We ran DFT (PBEsol) on La2AsBi [P4/mmm, #123] and found that its enthalpy of formation is -1.23 eV atom⁻¹. We ran DFT (PBEsol) on Ta3MoO8 [I4/mmm, #139] and found that its enthalpy of formation is -2.27 eV atom⁻¹.